DFT results

When Ba3SrN4Cl2 [P1] is calculated with r2SCAN, the DOS near E_F (about ±0.2 eV) is 0.442 states/eV per atom.
We ran HSE06 on Pb3GeSn2 [P3m1] and found that its DOS near E_F (about ±0.2 eV) is 0.142 states/eV per atom, its Hill-averaged shear modulus G_H is 17.95 GPa, its VRH Young's modulus is 46.24 GPa, its elastic tensor component C11 is 63.43 GPa, its elastic tensor component C12 is 23.53 GPa and its elastic tensor component C13 is 21.57 GPa.
When tetragonal V-Ru-In compound V2Ru3In [P4/mmm] is calculated with WC, the DOS near E_F (about ±0.2 eV) is 0.998 states/eV per atom.
We ran optPBE-vdW on rhombohedral Sc-Co-Ga compound Sc2Co3Ga [R-3m] (under 10 GPa) and found that its DOS near E_F (about ±0.2 eV) is 1.110 states/eV per atom.
When rhombohedral C5 Mo2 Si2 Ti1 [R3m] ((0001) biaxial strain, ε = -1%) is calculated with PBEsol, the DOS near E_F (about ±0.2 eV) is 0.433 states/eV per atom, the total energy per atom referenced to zero strain is 2.846 meV per atom and the mean biaxial stress (tension positive) is -3.786 GPa.
When orthorhombic Ca-Ag compound CaAg2 [Imma] ((010) biaxial strain, ε = +3%) is calculated with r2SCAN, the DOS near E_F (about ±0.2 eV) is 0.350 states/eV per atom, the total energy per atom referenced to zero strain is 14.31 meV per atom and the mean biaxial stress (tension positive) is 3.175 GPa.
When ZrRhAg2 [I4/mmm] is calculated with LDA, the DOS near E_F (about ±0.2 eV) is 0.257 states/eV per atom and the Fermi velocity averaged over the Fermi surface is 6.367 10⁵ m/s.
When monoclinic S2 Se1 Te1 Zn4 [C2/m] is calculated with HSE06, the DOS near E_F (about ±0.2 eV) is 0.099 states/eV per atom.
We ran r2SCAN on monoclinic copper bismuth chromium oxide (CuBi2CrO6) [C2/m] and found that its DOS near E_F (about ±0.2 eV) is 0.276 states/eV per atom, its degree of spin polarisation around E_F is 99.99 % and its maximum spin magnetic moment on a single atom is 1.989 Bohr magnetons.
We ran r²SCAN+SOC on MoPt2-type VPt2 ((010) biaxial strain, ε = -1.5%) and found that its DOS near E_F (about ±0.2 eV) is 0.644 states/eV per atom, its Fermi velocity averaged over the Fermi surface is 4.855 10⁵ m/s, its total energy per atom referenced to zero strain is 7.021 meV per atom and its mean biaxial stress (tension positive) is -5.288 GPa.
We ran PBEsol on tetragonal Ta-W-Ir-Al compound Ta2W3IrAl2 [P4mm] and found that its DOS near E_F (about ±0.2 eV) is 0.653 states/eV per atom, its Hill-averaged shear modulus G_H is 71.43 GPa, its VRH Young's modulus is 194.8 GPa, its elastic tensor component C11 is 278.9 GPa, its elastic tensor component C12 is 231.0 GPa and its elastic tensor component C13 is 187.3 GPa.
When Ga2NP [P3m1] is calculated with OFR2 (remark: doubtful: the average over energy may be far from the value at the Fermi level itself, and can even change the other way), the DOS near E_F (about ±0.2 eV) is 0.081 states/eV per atom.